According to WC, a sheet of ordered PbS<sub>0.5</sub>Se<sub>0.5</sub> (-1.5% in-plane biaxial strain) has an energy relative to the unstrained cell of 5.774 meV/atom and a mean in-plane stress, positive in tension of -1.404 N/m. At the DFT-PBEsol level, a sheet of SbGaSe<sub>2</sub>Te (+0.5% in-plane biaxial strain) shows an energy relative to the unstrained cell of 0.251 meV/atom and a mean in-plane stress, positive in tension of 0.470 N/m.